- Ni3Ti-type ZrPt3, Hf_Zr (site 2 of 2), 1 out of 8: PBEsol substitution energy -0.1 eV
- Ag2IrF6 (space group No. 162), Co_Ag, 1 out of 6: PBEsol substitution energy -0.2 eV